Calculated properties

AgCd<sub>2</sub>GaTe<sub>4</sub> (space group I-42m) (ε<sub>biax</sub> = +1% in the (001) plane) was studied in HSE06, where its relative change in the (001) interplanar spacing equals -1.295 %.
Within r2SCAN, Ge<sub>3</sub>Si<sub>2</sub>C (space group I-4m2) (ε<sub>biax</sub> = +1% in the (001) plane) is found to have a relative change in the (001) interplanar spacing of -0.657 %.
Within r2SCAN, Na<sub>2</sub>CsNbO<sub>4</sub> (space group I-42m) (ε<sub>biax</sub> = -1% in the (001) plane) is found to have a relative change in the (001) interplanar spacing of 1.016 %.
Within HSE06, ScZrTaO<sub>6</sub> (space group P4<sub>2</sub>nm) (ε<sub>biax</sub> = -1.2% in the (001) plane) is found to have a relative change in the (001) interplanar spacing of 0.780 %.
ordered BaZr<sub>0.5</sub>Ti<sub>0.5</sub>N<sub>2</sub> (space group P4mm) (ε<sub>biax</sub> = -1.2% in the (001) plane) was studied in HSE06, where its relative change in the (001) interplanar spacing equals 1.489 %.
Within r2SCAN, ordered Ge<sub>0.5</sub>Si<sub>0.5</sub>C (space group P-4m2) (ε<sub>biax</sub> = +2.4% in the (001) plane) is found to have a relative change in the (001) interplanar spacing of -1.626 %.
NbRh<sub>2</sub>Hg (space group I4/mmm) (ε<sub>biax</sub> = -2% in the (001) plane) was studied in r2SCAN, where its relative change in the (001) interplanar spacing equals 2.499 %.
Within r2SCAN, ordered Mg<sub>0.5</sub>Zn<sub>0.5</sub>Se (space group P-4m2) (ε<sub>biax</sub> = +2.25% in the (001) plane) is found to have a relative change in the (001) interplanar spacing of -2.801 %.
Within HSE06, SnTaNbO<sub>6</sub> (space group Cm) (ε<sub>biax</sub> = +1% in the (001) plane) is found to have a relative change in the (001) interplanar spacing of -1.644 %.
Within r2SCAN, ordered Sr<sub>0.5</sub>Ca<sub>0.5</sub>Sb<sub>2</sub> (space group P-1) (ε<sub>biax</sub> = +1% in the (001) plane) is found to have a relative change in the (001) interplanar spacing of -0.881 %.
PtAu3 (space group C2/m) (+2.4% biaxial strain in the (001) plane) was studied in r2SCAN, where its relative change in the (001) interplanar spacing equals -3.601 %.
ordered In<sub>0.25</sub>Ga<sub>0.5</sub>Al<sub>0.25</sub>P (space group P-4m2) (ε<sub>biax</sub> = +1% in the (001) plane) was studied in r2SCAN, where its relative change in the (001) interplanar spacing equals -0.957 %.
Within r2SCAN, Ba<sub>3</sub>PtO<sub>4</sub> (space group I4/mmm) (ε<sub>biax</sub> = -0.5% in the (001) plane) is found to have a relative change in the (001) interplanar spacing of 0.279 %.
Within r2SCAN, scheelite-type CaMoO<sub>4</sub> (ε<sub>biax</sub> = +2% in the (001) plane) is found to have a relative change in the (001) interplanar spacing of -1.439 %.
ordered In<sub>0.6</sub>Al<sub>0.4</sub>P (space group I-4m2) (ε<sub>biax</sub> = +1% in the (001) plane) was studied in r2SCAN, where its relative change in the (001) interplanar spacing equals -1.073 %.
Zr<sub>2</sub>Si (space group I4/mcm) (ε<sub>biax</sub> = +1.6% in the (001) plane) was studied in r2SCAN, where its relative change in the (001) interplanar spacing equals -0.911 %.
anti-ThCr2Si2-type La<sub>2</sub>BiO<sub>2</sub> (ε<sub>biax</sub> = +0.8% in the (001) plane) was studied in r2SCAN, where its relative change in the (001) interplanar spacing equals -0.618 %.
Within r2SCAN, Co<sub>2</sub>HfGa (space group P4/mmm) (ε<sub>biax</sub> = +3% in the (001) plane) is found to have a relative change in the (001) interplanar spacing of -4.929 %.
RhSn<sub>2</sub> (space group I4/mcm) (ε<sub>biax</sub> = +2% in the (001) plane) was studied in r2SCAN, where its relative change in the (001) interplanar spacing equals -1.315 %.
Within PBEsol, Ti<sub>3</sub>Mn<sub>2</sub>Fe (space group P4/mmm) (ε<sub>biax</sub> = +1.5% in the (001) plane) is found to have a relative change in the (001) interplanar spacing of -0.921 %.
Within PBEsol, In<sub>2</sub>BP<sub>3</sub> (space group I-4m2) (ε<sub>biax</sub> = -1.2% in the (001) plane) is found to have a relative change in the (001) interplanar spacing of 0.996 %.
SrCr2C2 (space group I4/mmm) (+1% biaxial strain in the (001) plane) was studied in r2SCAN, where its relative change in the (001) interplanar spacing equals -0.681 %.
WGe<sub>2</sub> (space group I4/mmm) (ε<sub>biax</sub> = +1% in the (001) plane) was studied in r2SCAN, where its relative change in the (001) interplanar spacing equals -0.429 %.
Within HSE06, Rb2VF4 (space group I4/mmm) (-1% biaxial strain in the (001) plane) is found to have a relative change in the (001) interplanar spacing of 0.590 %.